Calculated properties

We ran rSCAN on Cu4SiGeSe6 (Cm) (remark: doubtful: it includes the strain energy of another functional's geometry) and found that its energy of mixing from Cu2SiSe3 and Cu2GeSe3 in the Cmc21 structure is -0.332 meV/atom.